[r2SCAN] MnCuAu2 (P4/mmm): unscreened Drude ħω_p = 7.68 eV, lowest bare plasma energy over all polarisations = 7.57 eV, Q_LSP (−ε′/ε″) at 633 nm = 0.87, solar absorptivity of the opaque material = 28 %, daylight transmission at 10 nm thickness = 42 %, hyperbolic window width = 0.00 eV
[r2SCAN+rVV10] LiHgAsCl6 (C2): in-plane electron effective mass = 0.50 m₀, electron density-of-states effective mass = 1.1 m₀, effective DOS Nc (T = 300 K) = 2.8e+19 cm^-3, energy of the next conduction band above the lowest one = 1.13 eV, hole mass = 2.5 m₀, hole effective mass parallel to the layers = 2.2 m₀
[r2SCAN shifted to the HSE06 gap] KDyO2 (R-3m): ordinary refractive index at 589 nm = 1.87, n (E ∥ c, λ = 589 nm) = 1.79
[r2SCAN] SrMg2Ga2 (I4/mmm): unscreened Drude ħω_p = 5.12 eV, lowest bare plasma energy over all polarisations = 4.57 eV, energy of the lowest plasmon mode = 11.82 eV, Q_LSP (−ε′/ε″) at 633 nm = 0.42, solar absorptivity of the opaque material = 41 %, daylight transmission at 10 nm thickness = 28 %